Computed values

Within DFT (r2SCAN), a neutral vacant Cu site in Ba2Cu3NdO6 in No. 123 (Wyck. 2h, x/a = 0.5, y/b = 0.5, z/c = 0.14, Cu-rich chemical potentials) is found to have a formation enthalpy of 1.5 eV.

The (111) surface of TaVO4 in P2/c (ending in O over O and O) was studied in r2SCAN+U, where its sphere-integrated magnetic moment of the topmost vanadium atoms equals 1.49 Bohr magnetons.